[r2SCAN on HSE06 geometries] rutile (titanium dioxide), oxygen vacancy adjacent to a magnesium-on-titanium substitution (V_{O}–Mg_{Ti}), charge -1, spin 1/2, about C1 symmetry, nucleus: Ti with 6 O at 1.97 to 2.05 Å, with the most spin (remark: hardly checked against measurements for such a metal; the orbital term is left out, and may be large; in a test radical the isotropic part was over 25% off the all-electron value): axial ⁴⁷Ti hyperfine coupling b (A∥ = a + 2b) = 8.58 MHz
[ωB97M-V/C-PCM//B3LYP-D4] aq. ClO⁻ oxidation of SiH(GeH₃)(OH)-GeH₃ (Si-Ge bond, cluster model for SiGe), 3 further explicit waters, etchant at 1 mol/L, one-step oxidation (remark: this method missed its lab check; only the oxidant's O transfer was searched, and its Cl transfer may be much faster; ωB97M-V's barriers for Ge and SiGe are far above those from measured etch rates): Gibbs energy barrier at 25 °C (largest rise from the reactants or any minimum reached first) = 36.6 kJ/mol, log10 of the Eyring rate per bond in s⁻¹ (25 °C, 1 mol/L of etchant) = 6.4
[r2SCAN] N on O's site near the interface of Al2O3 on GaN(0001), 1.1 Å into the amorphous Al2O3 from interface 1, the Ga face, (0001), of GaN against Al2O3, at a site bonded to 2 Al + 1 Ga, Fermi level at the VBM of GaN, against N2 molecules and O2 molecules (remark: one site in one model; not checked against measurements): formation energy (charge 0) = 4.58 eV, formation energy (charge -1) = 5.67 eV
[rev-vdW-DF2] bilayer InTe (GaSe type), antiparallel, AbbA CbbC, sites lettered from the bottom, anions in capitals (remark: not checked against measurements): valence band maximum relative to the vacuum above = -5.208 eV, conduction band minimum relative to the vacuum above = -4.345 eV
[CCSD(T)//ωB97X-D3(BJ)] the gas-phase dissociative electron attachment e⁻ + BMe2(OCH2CF3) → BMe2⁻ + OCH2CF3 (remark: not checked against measurements): thermochemical threshold energy at 0 K = 5.82 eV
[HSE06] interstitial H near the interface of HfO2 on Ge(001), 0.4 Å into the Ge from interface 2, the lower (001) face of Ge against HfO2, bonded to 1 O at charge +1, bonded to 1 O at charge -1 (remark: one site in one model; one charge is only metastable; includes a wider rearrangement of the stack; the H stays a proton, with its electrons on the stack's own atoms; its depth differs with its charge; this method missed its lab check): transition level above valence band of Ge (+1/-1) = 1.00 eV, transition level below conduction band of Ge (+1/-1) = -0.34 eV, transition level above valence band of amorphous HfO2 (+1/-1) = 2.80 eV, transition level below conduction band of amorphous HfO2 (+1/-1) = 2.76 eV
[HSE06 on r2SCAN geometries] In-Zn-O in the amorphous phase (In:Zn at. ratio 1:3), O atom (neighbours Zn at 1.95 Å (which has 4 O), Zn at 2.05 Å (5 O), In at 2.14 Å (4 O), In at 2.27 Å (6 O); 1.93 Å from the defect) at an O vacancy (charge +2; the missing O was bonded to 1 In and 3 Zn; nearest metals Zn at 2.3 Å, In at 2.3 Å, Zn at 2.6 Å, Zn at 2.7 Å and Zn at 2.7 Å) (remark: such values missed their lab check; a learned potential made the glass): quadrupole coupling C_Q of ¹⁷O = -2.94 MHz, field-gradient asymmetry η = 0.31
[PBEsol on HSE06 geometries] BN (space group F-43m), O on N's site next to interstitial H, charge +1, spin 1/2, about C3v symmetry, nucleus: B with 4 N at 1.55 to 1.59 Å, 2.68 Å from the atom with the most spin, mean of 6 alike (remark: this charge is never the stable one): isotropic ¹¹B hyperfine coupling a = 2.70 MHz, axial ¹¹B hyperfine coupling b (A∥ = a + 2b) = 1.02 MHz, quadrupole coupling eQVzz/h of ¹¹B = -0.27 MHz, net spin on the atom (in its Voronoi cell) = 0.004 electrons
[HSE06] InGaZnO4 (space group P2/m), Al on Ga's site next to a vacancy of Ga, with its cations ordered, net spin 1 μB at charge -2 and 0 μB at charge -3, in a metastable form at charge -3 (remark: the carrier changes its orbital on the way; such barriers missed their lab check, and real ones can be far lower): classical capture barrier from the configuration-coordinate curves (electron capture at charge -2) = 0.00 eV, Marcus capture barrier (electron capture at charge -2) = 0.01 eV, Marcus capture barrier (hole capture at charge -3) = 0.09 eV
[harmonic transition-state theory on rev-vdW-DF2] the reaction SiClI2* → SiClI* + I* on Sc/Si-terminated ScSi(010) (axes c < a < b) (remark: this method missed its lab check on barriers; further bonds break past the saddle): log10 of the forward rate constant in s⁻¹ (200 °C) = 12.0, log10 of the forward rate constant in s⁻¹ (300 °C) = 12.0, log10 of the forward rate constant in s⁻¹ (400 °C) = 12.1, log10 of the backward rate constant in s⁻¹ (300 °C, per site at unit coverages) = 3.3
[ωB97M-V/SMD//B3LYP-D4 with no outer waters] [Cu(C₆H₁₈N₄)(H₂O)]2+ in water, square pyramidal, doublet, ligand bound by 4 amine N; ligand, in any protonation state: triethylenetetramine: lowest Wiberg bond order from Cu to the ligand's amine N = 0.22, highest Wiberg bond order from Cu to the ligand's amine N = 0.23, Wiberg bond order from Cu to water = 0.07
[r2SCAN+rVV10] polar orthorhombic (Pca21) Hf₀.₅Zr₀.₅O₂ with La on 12.5% of the cation sites and compensating vacancies on 3.12% of the O sites, clamped to the polar phase's (001) plane at +2% biaxial strain, in its own lowest orientation, one quasi-random Hf14Zr14La4O62 cell (remark: the best-oriented polar phase is strongly distorted): effective coordination number of La = 7.1, mean bond length of La = 2.441 Å, effective coordination number of Hf = 6.4, mean bond length of Hf = 2.137 Å, effective coordination number of Zr = 6.1, mean bond length of Zr = 2.136 Å
[HSE06] cubic yttrium oxide, chlorine-on-oxygen substitution (Cl_{O}), charge 0, spin 1/2, about C1 symmetry: net spin on all the Cl atoms = 0.01 electrons, net spin on all the O atoms = 0.34 electrons, net spin on all the Y atoms = 0.65 electrons
[HISS] rutile germanium dioxide (space group P4₂/mnm, #136), silver-on-germanium substitution (Ag_{Ge}), net spin 1 μB at charge 0 and 2 μB at charge -1: mass-weighted displacement ΔQ between the charge states (0/-1) = 1.15 amu^½ Å, largest displacement of an atom between the charge states (0/-1) = 0.10 Å
[PBEsol at r2SCAN's lattice] MgO (space group Fm-3m), Ga on Mg's site next to N on O's site, charge 0, C4v symmetry: bond length N-Ga (at the defect) = 1.914 Å
[r2SCAN+rVV10] hydroxylated monoclinic HfO2(-111), with 2.3 terminal OH and 2.3 bridging OH per nm², gain peak (mostly the O-H stretch of hydrogen-bonded OH bonded to three Hf) in the infrared difference spectrum (after less before, reacting groups only, field normal to the surface, 20 cm-1 line width) of the step O-H* + O-MoO2Cl* → (O)2MoO2* + HCl (earlier: MoO2Cl2 binds at O-H and loses Cl as HCl), 1.3 nm² cell (remark: such values missed their lab check in r2SCAN+rVV10; other bonds also changed, which the equation doesn't show; the product may have lower forms): harmonic wavenumber = 3619 cm-1
[LAK on r2SCAN geometries] a-In–Ga–Zn–O with cation ratio In:Ga:Zn = 1:1:4, O atom (bonded to 2 In and 1 Ga; 3.36 Å from the defect) at an O vacancy with one H 4.2 Å away (charge -1; as H on metal; the missing O was bonded to 4 Zn; the metals nearest to the vacant site are Zn at 1.5 Å, Zn at 1.7 Å, In at 2.1 Å, Zn at 2.7 Å and Zn at 3.3 Å) (remark: such values missed their lab check; a learned potential made the glass; it may ionize in a larger cell; metals trap two of the electrons, and in HSE06 such forms are almost never as stable as charge +1): quadrupole coupling C_Q of ¹⁷O = 4.42 MHz
[LC-ωPBE-D3(BJ)/SMD//B3LYP-D4] the aqueous cleavage of the Si-O bond of Si(OH)3-OSi(OSiH3)3 (a cluster model of SiO2) by H3PO4, 3 further explicit waters, etchant at 1 mol/L, associative path (remark: this method missed its lab check): Gibbs energy barrier at 25 °C (largest rise from the reactants or any minimum reached first) = 69.0 kJ/mol, log10 of the Eyring rate per bond in s⁻¹ (25 °C, 1 mol/L of etchant) = 0.7
[PBEsol] uncovered (110) face of molybdenum, band of the Si-H stretch of SiH bonded to three Mo (one mode per cell) at the reacting site before the step Cl* + SiH3* → SiH3Cl (earlier: SiH3Cl dissociates at its bond to Cl), 1.1 nm² cell (remark: such values missed their lab check in r2SCAN+rVV10): harmonic wavenumber = 2128 cm-1
[r2SCAN] monoclinic zirconia (space group P2₁/c, #14), interstitial oxygen adjacent to a titanium-on-zirconium substitution (Oᵢ–Ti_{Zr}), charge 0: Bader charge of O (one atom 2.7 Å from the defect's centre) = -1.21 e, Bader charge of O (one atom 2.9 Å from the defect's centre) = -1.27 e, Bader charge of Zr (one atom 3.0 Å from the defect's centre) = 2.65 e, Bader charge of O (one atom 3.1 Å from the defect's centre) = -1.30 e, Bader charge of Zr (one atom 3.2 Å from the defect's centre) = 2.67 e, Bader charge of O (one atom 3.2 Å from the defect's centre) = -1.29 e
[LAK with a full core hole on r2SCAN geometries] a-In–Ga–Zn–O with cation ratio In:Ga:Zn = 2:1:2, O atom (of those within 4 Å) whose 1s level changes most at an O vacancy (charge +2) (remark: such values missed their lab check; a learned potential made the glass; some sites include a lasting rearrangement of the glass): shift of the onset of the O K-edge absorption (relative to the same atom without the defect, mean over the 3 sites where it's bonded to 2 In and 2 Zn) = -0.39 eV, shift of the onset of the O K-edge absorption (relative to the same atom without the defect, mean over the 3 sites where it's bonded to 3 In and 1 Zn) = 0.10 eV, shift of the onset of the O K-edge absorption (relative to the same atom without the defect, mean over the 4 sites where it's bonded to 1 In, 1 Ga and 1 Zn) = -0.06 eV, shift of the centroid of the O K-edge absorption (relative to the same atom without the defect, mean over 31 sites) = -0.07 eV, shift of the centroid of the O K-edge absorption (relative to the same atom without the defect, lowest of 31 sites) = -0.67 eV, shift of the centroid of the O K-edge absorption (relative to the same atom without the defect, highest of 31 sites) = 0.48 eV
[PBEsol] SiO₂ (amorphous, surface OH: 4.1 nm⁻²), band of the N-C stretch of CH2 bonded to C and N (mixed with the N-C stretch of CH3 bonded to N; 2 modes per cell) at the reacting site after the step O-H* + O-Hf(NEtMe)3* → (O)2Hf(NEtMe)2* + HNEtMe (earlier: Hf(NEtMe)4 binds at O-H and loses NEtMe as HNEtMe), 1.5 nm² cell (remark: one small patch, and a learned potential made the glass; the product may have lower forms): mean length of the stretching bonds = 1.454 Å
[r2SCAN] a-In–Ga–Zn–O with cation ratio In:Ga:Zn = 2:3:1, In atom (neighbours O at 2.08, 2.10 and 2.11 Å; H at 1.77 and 2.19 Å; nearest metal Ga at 3.19 Å; 1.77 Å from the defect) at an O vacancy holding two H (charge 0; as two H on metals; the missing O was bonded to 1 In and 2 Ga; nearest metals In at 1.9 Å, Ga at 2.0 Å, Ga at 2.5 Å, Ga at 3.2 Å and Ga at 3.6 Å) (remark: such values missed their lab check, which had only other elements; a learned potential made the glass; includes a lasting rearrangement of the glass): quadrupole coupling C_Q of ¹¹⁵In = -259 MHz, field-gradient asymmetry η = 0.32
[r2SCAN+rVV10 on rescaled rev-vdW-DF2 geometries] atomic Cl on the Si-terminated hexagonal MoSi2(10-11) surface, 1.4 Cl atoms/nm², most stable site (remark: the same calculation in rev-vdW-DF2 missed its lab check on pure metals): adsorption energy (Cl taken from gaseous HCl minus ½ H2, negative if exothermic) = -1.38 eV
[r2SCAN+rVV10] hydroxylated α-Al₂O₃(0001) slab bearing 15.3 bridging OH per square nanometer of surface, band of the antisymmetric C-H stretch of CH3 bonded to Si (4 modes per cell) at the reacting site before the step O-H* + O-SiMe2(NMe2)* → (O)2SiMe2* + HNMe2 (earlier: SiMe2(NMe2)2 binds at O-H and loses NMe2 as HNMe2), 1.4 nm² cell (remark: such values missed their lab check in r2SCAN+rVV10): harmonic wavenumber of the band's lowest mode = 3071 cm-1, harmonic wavenumber of the band's highest mode = 3110 cm-1
[r2SCAN] Gd-doped antipolar orthorhombic Pbca ZrO₂ with 12.5% Gd on the cation sites and 3.12% charge-compensating O vacancies on the O sites, clamped to the polar phase's (111) plane at 0% biaxial strain, in its own lowest orientation, one quasi-random Zr28Gd4O62 cell (remark: not checked against measurements): shortest edge of the pseudocubic cell = 5.108 Å, middle edge of the pseudocubic cell = 5.177 Å, longest edge of the pseudocubic cell = 5.279 Å
[r2SCAN-D4/SMD//B3LYP-D4 with 12 explicit outer waters] the aqueous equilibrium [CrO2(OH)2] + C2H2O4 ⇌ [CrO2(C2O4)(H2O)2], ligand, in any protonation state: oxalate (remark: not checked against measurements, and ωB97M-V/SMD's mean absolute error on binding constants is 2.5 log units; a species often fell apart among outer waters; a species may have a lower form): log10 of the equilibrium constant at 25 °C = -4.4
[r2SCAN on HSE06 geometries] diamond (carbon), substitutional oxygen dopant adjacent to a substitutional magnesium dopant (O_{C}–Mg_{C}), charge 0, spin 1, about Cs symmetry, nucleus: C with 3 C at 1.48 to 1.51 Å and 1 Mg at 1.83 Å, 3.23 Å from the atom with the most spin, mean of 2 alike (remark: the ground state is unsure; in a test radical the isotropic part was over 25% off the all-electron value): isotropic ¹³C hyperfine coupling a = 11.3 MHz, axial ¹³C hyperfine coupling b (A∥ = a + 2b) = 7.82 MHz
[HSE06 on r2SCAN geometries] a-In–Ga–Zn–O with cation ratio In:Ga:Zn = 10:1:1, O atom (bonded to 3 In at 2.14 to 2.21 Å), defect-free, quenched sample 7 (remark: such values missed their lab check; a learned potential made the glass): quadrupole coupling C_Q of ¹⁷O = 2.47 MHz
[BEEF-vdW on rev-vdW-DF2 geometries] bare Rh(111), ordered monolayer of the phosphonic acid C12H11O3P (R-PO(OH)2 → RPO3H* + ½ H2, R = biphenyl-4-yl), 3.22 molecules per nm², 1 per cell (remark: this kind of calculation missed its lab check; such changes were mostly too negative): change in work function on coating = -1.17 eV
[harmonic transition-state theory on RPBE//rev-vdW-DF2] Ni(CH₂CHCH₂)₂* → Ni(CH₂CHCH₂)(CH₂CHCH)* + H* on the Si-terminated NiSi₂(111) surface with 5.2 CH₃/nm² preadsorbed, 1.15 nm² cell (remark: may be too fast, as any rise to the separated fragments isn't counted): log10 of the reaction probability per collision from the gas (300 °C, if the layer doesn't block it) = -22.9
[optB86b-vdW on r2SCAN geometries] vanadium aluminum carbide (space group P6₃/mmc, #194), calcium diffusion via vacancies, on Al's site, paired with a vacancy of Al (remark: not checked against measurements): solute-vacancy binding energy (positive if they attract) = 0.08 eV